tetragonal magnesium fluoride, La replacing Mg; DFT-r2SCAN; nearest-neighbour La–F distance, charge state +1 2.26 Å; off-center displacement of La (charge state +1) 0.31 Å